Computed values

[r²SCAN] CuSn2, film with its surfaces parallel to the (001) planes, around 12 angstroms thick, outermost tin swapped out for indium: work function = 4.3 eV
[PBEsol] AuCu (R-3m), (10-10) surface, 12.2 Å film: work function = 4.9 eV
[r2SCAN+SOC] W2Al (P-3m1, No. 164), (11-20) surface plane, 6.6 Å thick: work function = 4.8 eV
[WC] ZnSn4 (Ccce, No. 68), (110) surface plane, 11.3 Å thick: work function = 4.1 eV
[LDA] SrNi2Si (Pmmn), (100) surface, 6.0 Å film: work function = 3.6 eV
[r2SCAN+SOC] Y5SiSe5 (C2/m, No. 12), (100) surface plane, 6.1 Å thick: work function = 3.5 eV
[HSE06] Zr2MoGe2 (P4/mbm, No. 127), (101) surface plane, 9.9 Å thick: work function = 3.8 eV
[HSE06] ScRh4 (I4/m), (110) surface, 4.3 Å film (remark: doubtful): work function = 4.2 eV
[PBEsol] MnAu4Ag (P4/mmm, No. 123), (101) surface plane, 9.4 Å thick (remark: not the ground state): work function = 4.9 eV
[r²SCAN] CoGe2, film with its surfaces parallel to the (100) planes, slab thickness of about 7 Å: work function = 4.7 eV
[PBEsol] CuGa2Te4 (I-42m, No. 121), (101) surface plane, 15.5 Å thick: work function = 5.1 eV
[r²SCAN] Ba3TcO6 (C2/m), (010) surface, 6.0 Å film: work function = 2.2 eV
[HSE12s] Zr6C2N, (101) film, about 10 Å thick ({301} on the underlying tetragonal axes) (remark: doubtful: this k-mesh is coarse for a metal): work function = 3.2 eV
[PBEsol] Cs2TcF6 (P-3m1, No. 164), (11-20) surface plane, 6.2 Å thick: work function = 3.6 eV
[WC] Cu2MoCl6, neutral vacancy on the Cu sublattice in a sheet, 36-atom supercell: work function = 5.8 eV
[PBEsol] Co2Pd2Ni (R3m, No. 160), (11-20) surface plane, 7.8 Å thick: work function = 4.7 eV